r2SCAN run on Na2Mo3Te4 in P-1 finished: calculated density = 6.01 g/cm^3, energy above the convex hull of competing phases = 54 meV/atom, crystal binding energy relative to isolated atoms = 3.67 eV per atom
r2SCAN run on Ta4Ni48Ge12C in Cmmm, without spin polarization finished: ΔE_f = -0.22 eV per atom
r2SCAN run on Sc4HfN5 in I4/m finished: calculated E_g = 0.00 eV
r2SCAN run on TaSbO5 in P2/c, (100) surface finished: surface energy = 1.00 J/m²
HSE06 run on NaZn3GaSe5 in P2_13 finished: calculated minimum direct energy gap = 2.34 eV
r2SCAN run on Ni5Fe4Te4 in I4/m finished: calculated E_g = 0.00 eV
r2SCAN run on BaBiSbO6 in P312 finished: calculated density = 6.25 g/cm^3, energy above the convex hull of competing phases = 4 meV/atom, crystal binding energy relative to isolated atoms = 4.44 eV per atom
r2SCAN+rVV10 run on CrB-type YSi, (111) surface finished: surface energy = 1.33 J/m²
LAK run on Mg14Zn15Al2Si29P60 in I-4 finished: magnetic moment per atom = 0.00 μ_B/atom
r2SCAN run on ZrVN in P4/nmm finished: magnetic moment per atom = 0.00 μ_B/atom
r2SCAN+rVV10 run on Bi4Mo2O11(O2) in P1 finished: calculated density = 7.49 g/cm^3, energy above the convex hull of competing phases = 101 meV/atom, crystal binding energy relative to isolated atoms = 4.70 eV per atom
r2SCAN run on LaPt4In in F-43m finished: mean atomic volume = 19.0 Å³ per atom
r2SCAN+U+rVV10 run on Co6O7 in R-3m finished: energy of exfoliation = 28.6 meV/Å^2
r2SCAN run on Y3RuSi3 in C2/m finished: mean atomic volume = 20.3 Å³ per atom
r2SCAN run on Na2Ge2O5 in Ima2 finished: shear modulus G = 74 GPa, E-modulus = 186 GPa
r2SCAN run on Hf4Ir2Pd2Sn2SbAs in C2, (001) surface finished: surface energy = 1.85 J/m²
r2SCAN run on ZrAgZn in P6_3/mmc, (0001) surface finished: surface energy = 1.56 J/m²
G0W0@r2SCAN (with r2SCAN's spin-orbit coupling added) run on LiGa2SbSe2 in P6_3mc finished: smallest direct bandgap in single-shot GW (G₀W₀) with spin–orbit effects = 2.16 eV, calculated minimum direct gap minus fundamental gap from G0W0 with spin-orbit coupling = 0.00 eV
r2SCAN run on MoCr2 in Fd-3m finished: magnetic moment per atom = 0.00 μ_B/atom
a fit to the RPA's screening (on r2SCAN's bands) run on Rb3NbTeS3 in P1 finished: range-separation parameter μ = 1.16 Å⁻¹
r2SCAN run on ZrPtGe in P-6m2 finished: calculated density = 9.83 g/cm^3, energy above the convex hull of competing phases = 428 meV/atom, crystal binding energy relative to isolated atoms = 5.77 eV per atom, electronic density of states at the Fermi level N(E_F) = 0.50 per eV per atom
r2SCAN run on Ti24TaN26 in P3m1 finished: average surface energy γ_avg of the Wulff particle = 0.79 J/m², largest {hkl} Wulff area fraction = 65 %, degree of flatness of the equilibrium particle shape = 4.41, elongation of the crystal's equilibrium form = 1, Wulff shape sphericity Ψ = 0.61, E_f of a 5 nm nanoparticle = -1.768 eV per atom
r2SCAN run on Zr5CN4 in I4/m finished: ΔE_f = -1.79 eV per atom
r2SCAN run on Ru3IrGaGe3 in R3, (0001) surface finished: surface energy = 1.93 J/m²
r2SCAN run on Ti9Fe4Ir3Bi2 in Imm2 finished: mean atomic volume = 16.3 Å³ per atom
HSE06, as a correction to r2SCAN+rVV10 run on chalcopyrite LiGaTe2, (110) surface, against: water finished: ionization potential from the HSE06 hybrid functional = 5.89 eV, E_vac − E_C (HSE06) = 3.39 eV
HSE06 run on Mg16Ge16AsN31 in P1 finished: calculated E_g = 3.11 eV
r2SCAN run on Mg2InN in P63/mmc finished: ΔE_f = -0.56 eV per atom
r2SCAN+rVV10 run on AgAlSeS in P1 finished: calculated density = 4.53 g/cm^3, energy above the convex hull of competing phases = 8 meV/atom, crystal binding energy relative to isolated atoms = 3.96 eV per atom
the study of a defect (r2SCAN, against HSE06's band edges) run on tetragonal scheelite BiVO4, Ca substituting for Bi finished: defect formation energy E_f (E_F at midgap, most favorable chemical potentials) = 0.16 eV
r2SCAN run on NaLiTlMgSbSe4 in R3m finished: calculated density = 5.05 g/cm^3, energy above the convex hull of competing phases = 26 meV/atom, crystal binding energy relative to isolated atoms = 3.08 eV per atom
r2SCAN run on EuCo5P3 in Cmcm finished: bulk modulus = 175 GPa